Calculated properties

1. NbLi₂NaSi₄O₁₂ (#13): DFT (r2SCAN) theoretical density 3.30 g/cm3, energy relative to the most stable decomposition products 50 meV/atom, atomisation energy per atom 5.99 eV/atom
2. TcMo₂Ge₃Si₃ (#67): DFT (r2SCAN) theoretical density 7.36 g/cm3, energy relative to the most stable decomposition products 49 meV/atom, atomisation energy per atom 5.09 eV/atom, electronic DOS g(EF) 0.26 per eV per atom
3. HfSc₃LaGeN₃ (#63): DFT (r2SCAN) theoretical density 6.39 g/cm3, atomisation energy per atom 6.20 eV/atom, electronic DOS g(EF) 0.249 per eV per atom
4. Ni₆BP₂ (#189): DFT (r2SCAN) theoretical density 7.86 g/cm3, energy relative to the most stable decomposition products -27 meV/atom, atomisation energy per atom 5.00 eV/atom, electronic DOS g(EF) 0.22 per eV per atom